DFT results

crystal; system; theory; net spin on the atom (in its Voronoi cell) [electrons]
m-hafnium(IV) oxide; N replacing O next to In replacing Hf, charge +1, spin 1/2, on the O site with 3 Hf at a mean 2.08 Å, about C1 symmetry, nucleus: Hf with 7 O at 2.05 to 2.27 Å, 3.08 Å from the atom with the most spin; PBEsol on HSE06 geometries; 0.007